Simulation summary

Hf4NbC4 in I4/m; r2SCAN; shortest Hf–C distance: 2.20 angstrom; shortest Nb–C distance: 2.25 angstrom
beta-FeP4 in C2/c; r2SCAN; shortest Fe–P distance: 2.18 angstrom; d$_{NN}$(P–P): 2.18 angstrom
double perovskite Ca$_{2}$FeReO$_{6}$; r2SCAN; shortest Re–O distance: 1.93 angstrom; shortest Fe–O distance: 2.02 angstrom; shortest Ca–O distance: 2.33 angstrom
C$_{4}$H$_{6}$DyFO$_{6}$ in C2/m, monoclinic; r2SCAN+rVV10; shortest H–O distance: 0.98 angstrom; shortest H–C distance: 1.09 angstrom; shortest C–O distance: 1.25 angstrom; shortest Dy–F distance: 2.22 angstrom
MgV$_{6}$O$_{15}$ in Cm, monoclinic; r2SCAN; shortest V–O distance: 1.56 angstrom; shortest Mg–O distance: 1.99 angstrom
LiBa2OsO6 in Fm-3m; r2SCAN; shortest Os–O distance: 1.89 angstrom; shortest Li–O distance: 2.16 angstrom; shortest Ba–O distance: 2.87 angstrom
SnO in Cmce; r2SCAN+rVV10; shortest Sn–O distance: 2.14 angstrom
barium nickel vanadate (BaNi$_{2}$V$_{2}$O$_{8}$) in R$\bar{3}$, rhombohedral; r2SCAN+U; shortest V–O distance: 1.66 angstrom; shortest Ni–O distance: 2.06 angstrom; shortest Ba–O distance: 2.93 angstrom
Ca$_{3}$Sn$_{2}$O$_{7}$ in Cmc2$_{1}$, orthorhombic; r2SCAN; shortest Sn–O distance: 2.04 angstrom; shortest Ca–O distance: 2.26 angstrom
TaFeAs in Pnma, orthorhombic; r2SCAN; shortest Fe–As distance: 2.34 angstrom; shortest Ta–As distance: 2.66 angstrom
CaNi2P2 in I4/mmm; r2SCAN; shortest Ni–P distance: 2.27 angstrom; shortest Ca–P distance: 2.99 angstrom
MgIn$_{2}$SnAs$_{4}$ in I$\bar{4}$2m, tetragonal; r2SCAN+rVV10; shortest Mg–As distance: 2.60 angstrom; shortest Sn–As distance: 2.61 angstrom; shortest In–As distance: 2.64 angstrom
perovskite MnVO$_{3}$; r2SCAN; shortest V–O distance: 1.90 angstrom; shortest Mn–O distance: 2.06 angstrom
CuSnF$_{6}$ in P$\bar{1}$, triclinic; r2SCAN; shortest Cu–F distance: 1.93 angstrom; shortest Sn–F distance: 1.94 angstrom
In3SbTe2 in Immm; r2SCAN+rVV10; shortest In–Sb distance: 3.00 angstrom; shortest In–Te distance: 3.05 angstrom
niobium dioxide (NbO$_{2}$) in C2/m, monoclinic; r2SCAN; shortest Nb–O distance: 1.78 angstrom